DFT results

When intermetallic ScTc2 [Fd-3m, no. 227] (spin-orbit: if heavy) is calculated with r²SCAN with the coupling to phonons, the r2SCAN electronic specific heat coefficient γ, including any spin-orbit correction is 14.00 mJ/(mol K²).
We ran r²SCAN+rVV10 on the (102) surface of titanium ruthenium osmium phosphide Ti3Ru2OsP3 [Amm2, no. 38] and found that its surface energy γ is 2.07 J/m2.